{"compound": "FeRu5Al4", "space_group": "P4/mmm", "method": "DFT-r2SCAN", "iron electric field gradient (Vzz) [×10²¹ V/m²]": -0.51, "iron electric field gradient (EFG) asymmetry parameter": 0.95}
{"compound": "TlIn2AcBr6", "space_group": "R3", "method": "r2SCAN+rVV10", "theoretical VBM–CBM gap [eV]": 2.99}